Task: estimate the DFT-r2SCAN result for Ti3GeC (Cmcm, orthorhombic).
Answer: bulk modulus 167 GPa